Computed values

Task: estimate the PET-OMat-S (machine-learned potential) result for MgAu₂SiS₃Se [Cm, no. 8] (remark: without LO-TO splitting).
Answer: top optical phonon 463 cm⁻¹